[BEEF-vdW] Bi2CN2O2 (#164), (10-10) biaxial strain, ε_∥ = +2.4%, ε_⊥ = 0: energy difference ΔE with respect to the unstrained lattice = 11.12 meV atom⁻¹, average in-plane stress (tensile positive) = 4.601 GPa